DFT results

According to r2SCAN, palladium(II) hexafluoropalladate(IV) (PdF3) (R-3c) (applied [1-100]–[11-20] shear of +5.4%) has a mean nearest-neighbour (NN) spacing of 2.002 Å, a smallest first-neighbour distance of palladium of 1.994 Å and a longest Pd–neighbour distance in the first coordination sphere of 2.020 Å.
At the LDA level, NiPtSb2 (P-3m1) shows a density of states within about 0.2 eV of the Fermi energy of 0.535 states/eV per atom and a Fermi velocity averaged over the Fermi surface of 6.547 10⁵ m/s.
At the r2SCAN level, Cs2RbNbSe3Te (Cm) shows an enthalpy of formation of -1.27 eV per atom.
According to PBEsol, CsNaS2 (Imm2) has a me* of 0.65 m_e.
At the PBEsol level, Sc2O2Se (P-3m1) ([0001] axis strained by -3%, remaining dimensions unchanged) shows an energy relative to the unstrained structure of 10.35 meV/atom and a σ_uniaxial (tensile > 0) of -7.763 GPa.
According to rSCAN, Cu2CdTiS4 (I-42m) has a calculated minimum direct band gap of 1.014 eV.
At the rSCAN level, RuSn (Pm-3m) shows a V/N of 16.5 Å³/atom.
According to PET-OMAD-S (machine-learned potential), BaWAs3 (C2/m) (at 3 GPa) has a frequency of the lowest Γ-point optical mode (negative values denote imaginary frequencies) of 56.36 cm-1.
At the GLLB-SC level, MgCdAs4 (P2221) (superlattice period 2 + 2) shows a calculated E_gap of 1.39 eV.
At the LDA level, gallium(I) chloride (GaCl) (C2/m) (remark: without LO-TO splitting) shows an ω_max(Γ) of 314 cm-1.
According to HSE06, Mg2NCl (P63/mmc) has a calculated minimum direct band gap of 3.684 eV.
According to PBEsol, CuGaC4N4 (P-43m) (remark: without LO-TO splitting) has an ω_max(Γ) of 2236 cm-1.
According to SG4, AlB4P3As2 (R3m) (at 3 GPa) has a frequency of the lowest Γ-point optical mode (negative values denote imaginary frequencies) of 75.87 cm-1.
According to SCAN+rVV10, MgZnSe2 (R-3m) (-3.6% biaxial strain in the (10-10) plane) has a V/N of 18.6 Å³/atom.
According to PBEsol, RbClF6 (R-3m) (remark: doubtful: two programs disagree under PBEsol) has a static relative permittivity of 10.0.
According to PBEsol, AuRhTe2 (R-3m) has a unit cell dimension a of 3.966 Å, a lattice parameter c of 23.22 Å, a crystallographic density Dx of 8.745 g/cm^3 and a mean nearest-neighbour (NN) spacing of 2.587 Å.
According to r2SCAN, ScFe2In (Fm-3m) has a magnetic moment of 1.17 Bohr magnetons per atom.
At the MACE-MPA-0 (machine-learned potential) level, YPdCdGe2 (I-4m2) shows a V/N of 19.8 Å³/atom.
At the mBEEF level, Al3P2Sb (P3m1) (uniaxial [11-20] strain of -2.4%) shows a calculated E_gap of 0.45 eV.
According to HSE06, BaPdSb2 (Cmcm) has a calculated E_gap of 0.00 eV.
At the PET-OMat-S+D3(BJ) (machine-learned potential) level, AgLi2LaP2 (P-3m1) shows an enthalpy of formation of -0.89 eV per atom.
At the PBEsol level, cadmium tin diarsenide (CdSnAs2) (P-4m2) shows a bulk modulus B of 55 GPa.
According to HSE12s, TaRu5 (Amm2) has a density of states within about 0.4 eV of the Fermi energy of 0.783 states/eV per atom.
At the HSE06+D3(BJ) level, Sc2GeS4 (R-3m) shows a V/N of 21.4 Å³/atom.